Formula & Case & Functional & Remark & Binding energy (positive = bound) relative to interstitial H located 6.5 Å into the Si, with the Fermi level at the Si valence band maximum [eV] & BE vs. interstitial H at depth 6.5 Å in Si (E$_{F}$ at Si midgap, positive = bound) [eV] & Energy cost of moving the bound H to an interstitial site 6.5 Å into the Si when the Fermi level lies at the Si conduction band minimum (CBM) [eV] \\
\hline
Si dangling bond (backed by two Si and one O) with added H near the interface of La-doped HfO2/SiO2 on Si(001) & 0.4 Å into the Si from interface 4, the lower (001) face of Si against SiO2 & HSE06 & one site in one model; a lower structure may be missing; this method missed its lab check & 1.96 & 2.78 & 2.62 \\